Simulation summary

compound & space group & theory & result \\
\hline
C14 Laves phase LuRu₂ & - & DFT (r2SCAN) & magnetization 0.048 T; electron spin polarisation at εF -11 % \\
Ca8MgN4 & I4/m & DFT (r2SCAN) & fractional change in magnetic moment per fractional change in volume 1.25; incompressibility K 48.9 GPa \\
TmRh₄B₄ & P4₂/nmc & DFT (r2SCAN) & interband contribution to ε2 at 0.5 eV 53; interband contribution to ε2 at 0.75 eV 39; interband contribution to ε2 at 1 eV 24; interband contribution to ε2 at 1.25 eV 26; interband contribution to ε2 at 1.5 eV 27; interband contribution to ε2 at 2 eV 19 \\
Zn₃Se₂S & Cc & GW (G0W0@r2SCAN) & calculated smallest direct gap 2.94 eV; renormalisation factor Z at the valence-band maximum 0.79; Z factor at the conduction band edge 0.81; calculated E_gap with SO coupling 2.86 eV; calculated minimum vertical band gap in the presence of SOC 2.86 eV \\
Sc₄AgAuGa₂ & R3̄m & DFT (r2SCAN) & worst-axis resistivity scaling figure of merit ρ0 × λ 17.1 ×10⁻¹⁶ Ω m² \\
La₂Rh₂Al & Immm & DFT (r2SCAN) & La 5d projected DOS at the Fermi level (states/eV per La atom) 0.66; La 4f projected DOS at the Fermi level (states/eV per La atom) 0.086; Rh 4d projected DOS at the Fermi level (states/eV per Rh atom) 0.39; Al 3p projected DOS at the Fermi level (states/eV per Al atom) 0.68 \\
Cs₄SBrF & P2₁/m & r2SCAN+rVV10 & E_hull 90 meV/atom; cohesive energy Ec 3.10 eV per atom; ρ 3.86 g/cm³ \\
Li₃Pu₃VS₈ & R3̄m & DFT (r2SCAN) & N(EF) 0.49 per eV per atom \\
Ra2NpO2(PO4)2 & C2/m & r2SCAN+U & magnetization 0.047 T \\
Bi₄TaO₈Cl & P4/mmm & DFT (r2SCAN) & E_f -1.8 eV per atom \\
InTiTe₂ & P3̄m1 & r2SCAN+rVV10 & unscreened Drude plasma frequency ħω_p 2.63 eV; minimum unscreened plasma energy over polarizations 2.47 eV; energy of the lowest plasmon mode 15.23 eV; solar-weighted absorptance of an optically thick sample 59 %; visible transmittance T_vis at a film thickness of 10 nm 37 %; hyperbolic spectral bandwidth Δ(ħω) 0.00 eV \\
CaY₂S₄ & Pnma & DFT (r2SCAN) & hole effective mass along [001] 0.38 m₀; hole effective mass along the a axis 1.7 m₀; hole effective mass along b 2.9 m₀ \\